DFT results

[r2SCAN+rVV10] C18H16Cl2N2O10 [P-1]: electron density of states mass = 5.6 m_e, effective density of conduction states at 300 K = 3.4e+20 per cm³, distance to the next conduction band = 0.22 eV, hole density of states mass = 21 m_e, effective density of valence states at 300 K = 2.4e+21 per cm³, distance to the next valence band = 0.73 eV
[r2SCAN meta-GGA] PbMgHg2F8 [P2/m]: electron density of states mass = 2.8 m_e, effective density of conduction states at 300 K = 1.2e+20 per cm³, distance to the next conduction band = 1.31 eV, hole mass = 2.8 m_e, hole density of states mass = 4.3 m_e, effective density of valence states at 300 K = 2.3e+20 per cm³